| Formula | Symmetry | Case | Functional | Remark | Result |
|---|---|---|---|---|---|
| monoclinic ZrO2 | P21/c | Al on Zr's site next to Ge on Zr's site, charge -3 | r²SCAN | such values missed their lab check, which had only other elements | initial-state Zr 3d core-level shift ΔEB with respect to the perfect crystal for the atom at 2.8 Å from the defect centre -0.73 eV |
| B1 MgO with 8 substitutional Be on the Mg sublattice per 16-formula-unit supercell | - | P1, one SQS, σij = 0 | r²SCAN+rVV10 | not checked against measurements; the rock-salt cell is probably only metastable; the rock-salt cell is far from its ideal form | magnesium character of the conduction-band-edge states 0.31; beryllium character of the conduction-band-edge states 0.13 |
| amorphous gallium zinc oxide (1:2 Ga:Zn) with one O replaced by Cl | - | at an O site with original bond lengths of 1.86 and 1.88 Å (Ga–O) and 1.96 Å (Zn–O) | HISS | a learned potential made the glass; not checked against measurements; one site in one model; includes a lasting rearrangement of the glass | (-/+) charge transition level below the CBM -0.03 eV |
| regular Ge-Ge bond with added H and OH near the interface of GeO2 on Ge(001) | - | d_int = 1.1 Å (in Ge, from interface #1) | r²SCAN | one site in one model; a lower structure may be missing; not checked against measurements | binding energy (positive if bound) relative to a free H atom and a free OH radical (charge 0 before and after) 5.08 eV; binding energy (positive if bound) relative to a free H atom and a free OH radical (Fermi level at the VBM of Ge) 5.08 eV; binding energy (positive if bound) relative to a free H atom and a free OH radical (Fermi level at mid-gap of Ge) 5.08 eV; binding energy (positive if bound) relative to a free H atom and a free OH radical (Fermi level at the CBM of Ge) 5.08 eV |
| Mo | Im-3m | Ta_Mo-C_i pair, 108-site supercell, pair separation 3.53 Å, 2 common host neighbors, C coordinated by 6 Mo | r²SCAN | - | change in relaxation volume upon pair formation 0.0 Å^3; largest displacement among the host lattice atoms 0.37 angstrom; partial charge on tantalum from Bader analysis 0.61 e; d_min(Ta-Mo) 2.75 angstrom; displacement of Ta from the ideal lattice site 0.02 angstrom; partial charge on carbon from Bader analysis -1.49 e |
| a-InGaZnO (In:Ga:Zn = 1:3:6) | - | Zn atom (neighbours O at 1.94, 1.97, 1.98, 2.16 and 2.37 Å; nearest metal Zn at 2.91 Å; 4.36 Å from the defect) at an O vacancy holding one H (charge 0; as H on metal; the missing O was bonded to 1 In, 1 Ga and 2 Zn; nearest metals Ga at 1.9 Å, Zn at 2.0 Å, Zn at 2.3 Å, In at 2.8 Å and Ga at 3.6 Å) | r²SCAN | not checked against measurements; a learned potential made the glass; it may ionize in a larger cell; the isotropic part lacks core polarization; this form is never the stable one in HSE06 | contact hyperfine coupling to the Zn-67 nucleus 23.7 MHz; smallest-magnitude principal value of the ⁶⁷Zn hyperfine tensor 22.4 MHz; zinc-67 principal hyperfine parameter A of intermediate magnitude 22.8 MHz; largest-magnitude ⁶⁷Zn A-tensor principal component 25.9 MHz |
| bare Al(111) | - | ordered monolayer of the amine C10H6F17N (R-NH2 → RNH2*, R = 1H,1H,2H,2H-perfluorodecyl), 2.9 molecules per nm², 1 per cell | rev-vdW-DF2 | not checked against measurements | substrate workfunction (WF) before SAM deposition 4.24 eV |
| Ni2Al3 | P-3m1 | Be on Ni's site, rich limits set by the pure elements or spontaneous vacancies, ignoring other compounds | optB86b-vdW on r²SCAN geometries | not checked against measurements | solution energy of Be under Ni-rich conditions, relative to bulk Be 1.38 eV; solution energy of Be under Al-rich conditions, relative to bulk Be -0.16 eV |
| amorphous In-Zn oxide (In:Zn = 2:1) | - | O atom (bonded to 3 In and 1 Zn; 3.74 Å from the defect) at an O vacancy (charge 0; the missing O was bonded to 4 In; nearest metals In at 1.7 Å, In at 2.4 Å, In at 2.5 Å, In at 2.8 Å and Zn at 3.7 Å) | LAK on r²SCAN geometries | such values missed their lab check; a learned potential made the glass; includes a lasting rearrangement of the glass | ¹⁷O QCC (C_Q) -2.05 MHz |
| the reaction TiI4* → TiI3* + I* on Al-terminated γ-TiAl(110) precovered with 19.0 Ti per nm² | - | 1.37 nm² cell | rev-vdW-DF2 | the surface itself rearranges; the layer rearranges into a lower form than its reference; DFT didn't follow the whole path | Ti-I bond length in the transition state (breaking bond) 3.24 angstrom; magnitude of the TS imaginary frequency with the slab atoms held fixed 16 cm^-1; zero-point energy correction to the forward activation energy -0.01 eV |
| VSi2 | P6_222 | migration of the sulfur interstitial, mechanism: S kicks out Si en route, direction: fastest within (001), gas: 1 bar S2, dilute limit, no compound formed | r²SCAN + harmonic transition-state theory | not checked against measurements; an unconverged hop may be higher; reaching this path from the most stable site may cost more | log10 P (permeability in atoms/m/s, T = 100 °C) -56.7; log10 P (permeability in atoms/m/s, T = 400 °C) -24.0; log10 P (permeability in atoms/m/s, T = 800 °C) -8.8 |
| elementary step CN* → C* + N* on CoSi2(110) (Co/Si-terminated) | - | - | harmonic transition-state theory on RPBE//rev-vdW-DF2 | - | log10 of the forward rate constant in s⁻¹ at 200 °C -2.9; log10 of the forward rate constant in s⁻¹ at 300 °C -0.2; log10 of the forward rate constant in s⁻¹ at 400 °C 1.7; log10 of the reverse rate constant in s⁻¹ at 300 °C, per site at unit coverages 3.6 |
| Dy2O3 | Ia-3 | interstitial Fe | r²SCAN | this charge state isn't settled | r_min(Fe–O), charge state q = +4 1.92 angstrom |
| aqueous cleavage of the Si-C bond of Si(OH)2-CH2 in the ring Si(OH)2CH2(SiH2CH2) (a cluster model of SiC or SiCO) by OH⁻ | - | 3 additional explicit H₂O, etchant at 1 mol L⁻¹, associative reaction path | r²SCAN-D4/SMD//B3LYP-D4 | this method missed its lab check; the change with temperature is unreliable | decadic logarithm of the Eyring–Polanyi rate per bond in s⁻¹ at 80 °C with etchant at 1 mol dm⁻³ 5.0 |
| wurtzite GaN | P63mc | Li on Ga's site next to P on N's site, charge +1, spin 1/2, about C1 symmetry, nucleus: Ga with 4 N at 1.92 to 2.00 Å, 3.03 Å from the atom with the most spin | HSE | this charge is never the stable one | ⁶⁹Ga quadrupolar coupling constant CQ 21.4 MHz; asymmetry parameter of the electric-field-gradient (EFG) tensor 0.37; spin-up minus spin-down electron count in the atom's Voronoi cell 0.002 electrons; s contribution to the site's PAW-sphere spin magnetisation 0.001 electrons; atomic p spin population ρp (PAW sphere) 0.001 electrons; d contribution to the site's PAW-sphere spin magnetisation 0.001 electrons |
| perovskite BaTiO3 with 1 In for Ti and 1 Ta for Ti in 8 formula units | - | lowest arrangement found, stress-free, space group Cm | HSE06 on r²SCAN+rVV10 geometries | not checked against measurements | computed E_gap 3.64 eV |